At the rev-vdW-DF2 level, the formation of Mo(NH2)F6* and H* from Mo(NH3)F6* on the Mo/N-terminated β-Mo2N(001) slab (remark: the barrier may be too low, as DFT didn't follow the whole path) shows a breaking N-H bond distance at the TS of 1.49 Å, an imaginary frequency of the transition state (magnitude, rigid slab) of 696 cm-1, a net Bader charge of the adsorbate at the transition state of -1.35 e and a zero-point energy contribution to the forward activation barrier of -0.13 eV.
At the HSE06//r2SCAN+rVV10 level, the clean p(2×2)-reconstructed Si(100) surface with asymmetric (buckled) dimers after uptake of 1.7 HCl/nm² (1.18 nm² slab cell) (remark: r2SCAN+rVV10 missed its lab check on level shifts) shows a vacuum level shift relative to the unmodified surface, referenced to the electrostatic potential deep in the slab of 0.19 eV.
At the transition-state theory on ωB97M-V//PBE0-D3(BJ) level, the gas-phase reaction As(OEt)3 + HF → AsF(OEt)2 + EtOH (remark: not checked against measurements; the barrier from the reactants' complex may be much higher) shows a log10(k′/s⁻¹), with k′ the pseudo-first-order rate constant at 100 Pa co-reactant and 200 °C of -3.0, a log10(k′/s⁻¹), with k′ the pseudo-first-order rate constant at 100 Pa co-reactant and 300 °C of -2.1 and a log10(k′/s⁻¹), with k′ the pseudo-first-order rate constant at 100 Pa co-reactant and 400 °C of -1.4.
According to DFT (PBEsol), randomly distributed Si vacancies in PtSi [Pnma] (6.0 defects per 100 lattice sites, i.e. 12% of the Si sublattice) (remark: the perfect host distorts too; a cell changed shape, which a film might not allow) has a closest Si···Si contact of 2.62 Å, a minimum interatomic distance r_min for Si-Pt pairs of 2.28 Å and a closest Pt···Pt contact of 2.59 Å.
At the optB86b-vdW on r2SCAN geometries level, Co on Nb's site in Nb [Im-3m] (remark: not checked against measurements) shows a solution energy of Co relative to bulk Co of -0.07 eV.
At the ωB97M-V/SMD//B3LYP-D4 level, the Si–N bond-breaking reaction between HF2⁻ and a cluster mimicking silicon nitride (Si(NH2)2F-NHSiH3) under aqueous conditions (no further explicit waters, etchant at 1 mol/L, associative path) (remark: this method missed its lab check; with so few waters the separated reactants lie too high, so the etchant seems too reactive) shows a product complex (PC) electronic energy relative to infinitely separated reactants of -101.4 kJ/mol.
According to r2SCAN + T-matrix and Boltzmann transport, Al_i in alpha-GaN (defects of charge +3 at 1×10²⁰ cm⁻³, no scattering by free electrons or holes, mean over crystal directions) (remark: this method missed its lab check on dopants that give free carriers; the defect's scattering is probably a little low) has a kL (T = 300 K, boundary scattering length 20 nm) of 12.7 W/m·K, a kL (T = 300 K, boundary scattering length 100 nm) of 22.5 W/m·K and a kL (T = 300 K, boundary scattering length 1000 nm) of 38.4 W/m·K.
According to RPBE//r2SCAN+rVV10, the etch reaction ZnF2(s) + 2 HCl(g) → ZnCl2(g) + 2 HF(g) of bulk ZnF2 [P42/mnm] (remark: only r2SCAN+rVV10 has a lab check's verdict) has an overall reaction energy per removed atom of 0.05 eV.
At the ωB97M(2)//PBE0-D3(BJ) level, the gas-phase reaction TiCp2Me2 + NH3 → TiCp2Me(NH2) + CH4 (remark: not checked against measurements; the barrier from the reactants' complex may be much higher) shows a HTS − ΣH(separated reactants) at 298 K, one step of 124.3 kJ/mol.
According to PBEsol ΔSCF on r2SCAN+rVV10 geometries, a Zr atom (bonded to 4 N, and to N of the surface) of intact adsorbed Zr(NMe2)4 on clean TiN(100) (surface coverage 0.86 nm⁻²) (remark: not checked against measurements; less sure for a transition metal in a compound) has a core-level Zr 3d5/2 binding-energy shift (relative to Zr bonded to 4 N in gaseous Zr(NMe2)4, after adding the adsorbate-free surface's work function) of -1.78 eV.
At the RPBE//r2SCAN+rVV10 level, the reaction O-H* + O-AlCl2* → (O)2AlCl* + HCl (later ligand exchange; following O-H* + AlCl3 → O-AlCl2* + HCl; the grafted Al is bonded to one O and one OH of the surface) on a-SiO2 with 4.1 OH/nm² (in-plane supercell area 1.45 nm²) (remark: not checked against measurements; one patch of a glass that a learned potential made) shows a ΔE_rxn (separated products, best site found) of 1.29 eV.
According to HISS, O interstitial defect in amorphous In2O3 (O_a–O_b peroxo species when q = 0, r(O_a–In) = 2.13, 2.32 Å, r(O_b–In) = 2.18, 2.20, 2.47 Å) (remark: a learned potential made the glass; not checked against measurements, and a related check on crystals missed; a single hole may be bound too weakly; one site in one model) has an effective correlation energy U_eff of 0.30 eV.
According to ωB97X-D3(BJ), gaseous GeOI2⁻ (doublet, anion of: diiodooxogermanium) has a ZPE of 0.103 eV.
According to ωB97M-V/SMD//B3LYP-D4, TS3 (aqueous Si–O cleavage by HF2⁻, Si(OSiH3)F2-OSiH3 cluster model of SiO2) (3 further explicit waters, etchant at 1 mol/L, associative path; at this point: Si-O breaks) has a Si-O WBO (bond to leaving group) of 0.06, an intrinsic atomic orbital (IAO) charge on the Si center of 2.02 e and a leaving-oxygen IAO charge of -0.91 e.
At the hybrid DFT (HSE06) level, an O vacancy with added Cl near the interface of amorphous Al2O3 on bixbyite In2O3(001) (0.0 Å into the bixbyite In2O3 from interface 1) (remark: one site in one model) shows a total spin magnetization in charge state +1 of 0.00 μB, a nearest-neighbour distance of the Cl atom (Cl–Al), q = +1 of 2.269 Å and an intrinsic atomic orbital charge, Cl atom, q = +1 of -0.12 e.
According to DFT (r2SCAN), the substitutional-interstitial Ta-C pair (Ta on the Cu site) in Cu [Fm-3m] (supercell size: 108 sites) (remark: not checked against measurements; only an order of magnitude, with no vibrational entropy) has a log10 of the equilibrium association constant K = [XY]/([X][Y]) in dilute solution at 100 °C (pair and free-solute concentrations per host atom) of 13.1 and a log10 of the equilibrium association constant K = [XY]/([X][Y]) in dilute solution at 400 °C (pair and free-solute concentrations per host atom) of 7.6.
At the PBE0-D3(BJ)/SMD//B3LYP-D4 with 12 explicit outer waters level, the displacement of 2 H2O from aqueous [Ga(H2O)6]³⁺ by one C3H6NO3⁻ anion to form [Ga(C3H6NO3)(H2O)4]²⁺ (ligand, in any protonation state: L-serinate) (remark: the same calculation in ωB97M-V/SMD missed its lab check; the method's mean absolute error on like measurements is 2.2 log units) shows a log K for binding at 25 °C of 11.4.
At the B3LYP-D4/C-PCM level, aqueous Si(CH3)3-CH3 (before any attack on the bond shown by the dash) shows a Si-C bond distance (bond to the leaving group) of 1.878 Å.
According to rev-vdW-DF2, an ordered monolayer of the phosphonic acid C12H27O3P (R-PO(OH)2 → RPO3H* + H*, R = dodecyl, H* on a surface anion) on bare anatase TiO2(101) slab (surface density 5.17 molecules per nm², 2 in each cell) (remark: this kind of calculation missed its lab check; protons moved, so the layer isn't quite the equation's product) has a monolayer thickness (top atom of the uncoated surface to top atom of the molecules, excluding H) of 16.8 Å.
At the DFT (r2SCAN) level, migration of the hydrogen interstitial in NNb2 [P-31m] (highest TS for 2D diffusion in the (001) plane, H coordination: 3 Nb + 1 N) shows a lower vibrational energy ħω of H perpendicular to the migration path (host atoms fixed) of 190 meV and an energy ħω of the higher of the two H modes transverse to the diffusion path (frozen lattice) of 237 meV.
At the harmonic transition-state theory on rev-vdW-DF2 level, the elementary step AlHBr2* + * → AlHBr* + Br* on W(110) (remark: this method missed its lab check on barriers; the saddle is mainly another motion than the bond's breaking) shows a decadic logarithm of the forward rate coefficient in s⁻¹ at 200 °C of 11.7, a decadic logarithm of the forward rate coefficient in s⁻¹ at 300 °C of 11.8, a decadic logarithm of the forward rate coefficient in s⁻¹ at 400 °C of 11.8, a log10 of the reverse rate constant in s⁻¹ at 300 °C, per site at unit coverages of 6.3 and a log10 of the reactive sticking coefficient at 300 °C of 0.0.
At the RPBE//rev-vdW-DF2 level, dissociation of adsorbed HCl into Cl* and H* on Mo(110) at a Cl precoverage of 5.3 nm⁻² (slab cell with a surface area of 1.12 nm²) (remark: an adsorbed state may be short-lived; the saddle is mainly another motion than the bond's breaking; the reactant is unbound in this method, so this means little) shows a forward activation barrier from the adsorbed reactant of 0.21 eV.
According to DFT (r2SCAN), the Sc_Si–C_i complex in 4H-CSi (4H polytype, charge -2, Cs symmetry, local vibrational mode: the 3rd highest of 3, in a phonon gap) (remark: its lab check passed, but had no case like this) has a harmonic isotopic shift Δν relative to ¹²C on ¹³C labeling of the defect's C atom of -4.2 cm-1.
According to CCSD(T)//ωB97X-D3(BJ), the NF + O⁻ channel of DEA to gaseous FNO (remark: not checked against measurements) has a 0 K thermochemical threshold energy of 4.34 eV.